Simulation summary

r²SCAN predicts that ScCo₃Si₇ in R3̄c, #167 has a Drude plasma energy ħΩ_p of 1.96 eV, a Fermi-surface rms average of vF of 3.35 ×10⁵ m/s, an interconnect figure of merit ρλ of 50.5 ×10⁻¹⁶ Ω m², a lowest Drude plasma frequency of 1.45 eV, a maximum Drude plasma frequency of 2.18 eV and a resistivity–mean free path product along the best axis of 41.3 ×10⁻¹⁶ Ω m². r²SCAN gives PrRu₂Ge₂ in I4/mmm, #139 a cell volume per atom of 18.5 Å³ per atom. r²SCAN gives skinnerite (Cu₃SbS₃) an n-type DOS effective mass of 2.8 m_e, an electron effective density of states (Nc) at room temperature of 1.2e+20 per cm³, a splitting between the lowest and second-lowest conduction bands of 0.00 eV, a hole eff. mass of 0.91 m_e, an effective hole mass for density of states calculations of 1.0 m_e and a valence-band effective DOS at room temperature of 2.5e+19 per cm³. r²SCAN gives ScAl₂Ge in I4/mmm, #139 an unsigned quadrupole coupling constant (QCC) of Al of 0.971 MHz, a frequency of the uppermost Al NQR line of 0.291 MHz, a principal EFG component Vzz at the Ge site of 16.9 ×10²¹ V/m², a quadrupole asymmetry parameter for germanium of 0.00, an unsigned quadrupole coupling constant (QCC) of Ge of 80.2 MHz and a frequency of the uppermost Ge NQR line of 13.4 MHz.